First-principles data

Formula & Space group & Theory & Remark & Formation energy [eV/atom] & measured \\
\hline
rhombohedral ordered InP$_{0.5}$Sb$_{0.5}$ & R3m & PET-MAD-S 1.6 (machine-learned potential) & - & -0.24 & - \\
trigonal ordered AlAs$_{0.5}$Sb$_{0.5}$ & P3m1 & LDA & - & -0.28 & - \\
Ga6AlP4As3 & R3m & WC & - & -0.39 & - \\
monoclinic ordered In$_{0.5}$Ga$_{0.5}$P$_{0.5}$Sb$_{0.5}$ & Cm & PET-MAD-S 1.6 (machine-learned potential) & doubtful: it includes the strain energy of another functional's geometry & -0.23 & - \\
TiVSi2 & Pmmm & PBEsol & - & -0.49 & - \\
phenacite-type Ge$_3$N$_4$ & - & PET-MAD-S 1.6 (machine-learned potential) & - & -0.19 & Ge3N4 (phase not stated): formation enthalpy = -65.3 kJ/mol (298 K) \\
monoclinic Ta$_5$Nb & P2/m & PET-MAD-S 1.6 (machine-learned potential) & - & 0.00 & - \\
hexagonal AlB$_7$N$_8$ & P$\bar{6}$m2 & PET-OMAD-S (machine-learned potential) & doubtful: it includes the strain energy of another functional's geometry & -0.91 & - \\
monoclinic FeCo$_2$NiB$_4$ & Pm & PBEsol & - & -0.43 & - \\
cubic PdTe$_2$ & Pa$\bar{3}$ & PBE & - & -0.30 & PdTe2 (P-3m1): formation enthalpy = -75.75 kJ/mol (298.15 K, solution calorimetry) \\
cubic Sc$_3$TiN$_4$ & Pm$\bar{3}$m & PBE & doubtful: it includes the strain energy of another functional's geometry & -1.84 & - \\
4H-SnSe$_2$ & - & SevenNet-l3i5 (machine-learned potential) & doubtful: it includes the strain energy of another functional's geometry & -0.31 & SnSe2 (P-3m1): formation enthalpy = -124.7 kJ/mol (298 K) \\
trigonal ordered SnS$_{1.5}$Se$_{0.5}$ & P3m1 & LDA & doubtful: it includes the strain energy of another functional's geometry & -0.46 & - \\
K4PI & R-3m & PBEsol & - & -0.68 & - \\
rhombohedral Nb$_5$C$_2$Ge$_2$Sn & R3m & PET-MAD-S 1.6 (machine-learned potential) & - & 0.19 & - \\
tetragonal ordered FeS$_{0.5}$Se$_{0.5}$ & P4mm & r²SCAN & doubtful: it includes the strain energy of another functional's geometry & -0.16 & - \\